optB88-vdW predicts that InSb3SSe5 in Cm (remark: doubtful: it includes the strain energy of another functional's geometry) has an E<sub>form</sub> of -0.32 eV/atom.